Computed values

Rb$_{4}$IrSbCl$_{12}$ (P4/mmm) by r2SCAN+rVV10 → spin contribution to the total magnetic moment with SOC 0.01 μB per formula unit